Relaxed structures from a DFT study of the aqueous cleavage of the Zr-N bond of Zr(OH)3-NHZr(OH)3 (a cluster model of the oxidised surface of a nitride of Zr) by HF2⁻; 3 further explicit waters

They can include metastable forms and fragments. Learned potentials proposed many of the starting structures.

An intermediate (2 F, 14 H, 1 N, 9 O and 2 Zr atoms, charge -1, singlet), relaxed in B3LYP-D4 in a continuum of water:
28
pbc="F F F"
O 1.229 -1.461 0.772
Zr 1.413 0.832 0.998
O 1.655 2.837 0.947
O 2.609 0.442 -0.664
N -0.413 1.04 -0.423
Zr -2.031 -0.451 -0.908
O -1.077 -2.123 -0.123
O -2.476 0.215 1.243
O -1.238 -0.851 -2.734
F -3.788 -1.437 -0.69
F -3.162 1.081 -1.608
O 1.564 -1.168 -2.631
O -0.227 0.591 2.329
O 2.705 0.525 2.529
H 1.889 -1.839 0.171
H 1.342 3.451 0.269
H 3.036 1.205 -1.081
H -0.892 1.874 -0.067
H -1.498 -2.789 0.437
H -1.602 0.349 1.785
H -1.362 -0.265 -3.495
H -3.053 -0.362 1.764
H 0.589 -1.048 -2.625
H 2.641 0.09 3.389
H -0.071 0.282 3.232
H 0.324 -1.781 0.427
H -0.016 1.335 -1.322
H 1.91 -0.572 -1.921

An intermediate (2 F, 14 H, 1 N, 9 O and 2 Zr atoms, charge -1, singlet), relaxed in B3LYP-D4 in a continuum of water:
28
pbc="F F F"
O 2.19 1.296 1.557
Zr 1.583 1.114 -0.383
O 0.166 0.38 3.279
O -0.541 1.742 0.159
N 0.792 -0.956 0.21
Zr -1.304 -1.926 0.159
O -1.45 -0.918 -1.697
O -3.262 -2.447 0.038
O 1.693 3.059 -0.95
F -0.97 -2.963 1.878
F -0.502 -3.532 -0.803
O 3.257 0.479 -1.265
O -1.734 -0.181 1.315
O 0.477 0.573 -2.307
H 2.498 2.149 1.895
H 0.9 0.713 2.714
H -1.084 2.142 -0.536
H 1.377 -1.594 -0.343
H -2.069 -1.184 -2.39
H -4.035 -2.062 -0.394
H 1.023 3.752 -0.873
H -0.544 0.158 2.632
H 1.014 0.161 -3
H 3.501 0.204 -2.158
H -1.109 1.021 0.616
H -2.644 -0.034 1.611
H 1.111 -1.094 1.175
H -0.337 -0.053 -2.139

An intermediate (2 F, 14 H, 1 N, 9 O and 2 Zr atoms, charge -1, singlet), relaxed in B3LYP-D4 in a continuum of water:
28
pbc="F F F"
O 0.708 -1.47 1.593
Zr 1.62 0.178 0.693
O 1.126 1.847 -0.47
O 3.28 -0.649 -0.175
N 0.596 -0.803 -1.148
Zr -1.619 -0.8 -1.602
O -1.744 -1.191 0.651
O -1.432 1.368 -0.86
O -1.415 -0.127 -3.466
F -3.581 -0.401 -1.311
F -2.242 1.16 1.601
O -1.728 -2.755 -1.949
O 0.204 1.231 2.237
O 2.926 1.015 2.03
H 0.69 -1.483 2.561
H 1.278 2.712 -0.06
H 4.15 -0.53 0.228
H 1.057 -0.408 -1.974
H -2.038 -0.355 1.117
H -1.808 1.438 0.062
H -1.335 0.742 -3.88
H -0.787 1.229 2.022
H -1.801 -3.568 -1.433
H 3.89 0.996 1.96
H 0.438 2.154 2.414
H -0.848 -1.397 1.059
H 0.885 -1.787 -1.137
H -0.471 1.654 -0.765

The products' complex (2 F, 14 H, 1 N, 9 O and 2 Zr atoms, charge -1, singlet), relaxed in B3LYP-D4 in a continuum of water:
28
pbc="F F F"
O 1.715 -0.061 -0.456
Zr 0.355 -1.864 -0.92
O -0.994 -0.331 -1.373
O -0.166 -1.95 1.022
N 1.069 -1.329 -3.184
Zr -0.728 2.052 2.205
O 0.369 2.87 3.704
O 0.677 2.003 0.623
O -2 1.032 0.567
F 0.015 0.205 2.692
F -1.278 3.857 1.461
O 2.125 -2.867 -0.901
O -2.474 1.82 3.241
O -0.779 -3.385 -1.637
H -0.946 0.247 -2.146
H -1.6 0.492 -0.202
H -0.1 -1.212 1.661
H 1.7 -0.523 -3.2
H 0.399 3.811 3.924
H 2.552 -0.246 -0.005
H -2.832 0.602 0.813
H 0.294 -1.101 -3.812
H 0.593 2.674 -0.069
H -0.452 -4.254 -1.908
H -3.339 1.521 2.931
H 1.307 0.773 -0.012
H 1.577 -2.103 -3.62
H 2.941 -2.732 -1.399

The reactants' complex (2 F, 14 H, 1 N, 9 O and 2 Zr atoms, charge -1, singlet), relaxed in B3LYP-D4 in a continuum of water:
28
pbc="F F F"
O -3.201 0.917 0.543
Zr -1.628 -0.13 1.228
O -2.378 -1.99 1.155
O -1.869 0.271 3.201
N -0.881 -0.19 -0.996
Zr 1.102 0.536 -1.64
O 2.622 0.664 -0.398
O 1.417 0.738 -3.598
O 0.352 2.404 -1.216
F 1.959 0.848 2.126
F 1.309 -2.932 0.223
O 1.514 -1.669 -1.844
O -0.297 1.746 1.305
O 0.354 -1.097 1.642
H -3.484 1.193 -0.338
H -1.935 -2.829 1.339
H -1.534 1.022 3.707
H -1.007 -1.166 -1.283
H 2.466 0.741 0.583
H 2.283 0.81 -4.025
H -0.384 2.803 -1.703
H 1.432 -2.251 -0.975
H 1.059 -2.148 -2.553
H 0.746 -1.844 1.077
H 0.609 1.526 1.683
H -0.112 2.136 0.406
H -1.593 0.338 -1.512
H 1.081 -0.447 1.866
